Calculated properties

| compound | space group | functional | cell volume per atom [Å^3/atom] |
|---|---|---|---|
| nickel manganese iodide NiMnI4 | R-3m | r2SCAN+U+rVV10 | 31.8 |
| Ca2(O2)F2 | C2/m | DFT-r2SCAN | 12.9 |